Simulation summary

ScZr4Ru5 [P4/mmm] | r2SCAN meta-GGA | density of states at the Fermi level 0.26 per eV per atom
AgPdO5As [C2/c, no. 15] | r2SCAN meta-GGA | αs (opaque sample) 68 % | fraction of daylight transmitted by a 10-nm-thick film 60 % | spectral width of the hyperbolic regime 0.00 eV | average imaginary part of the interband relative permittivity (800–2500 nm) 11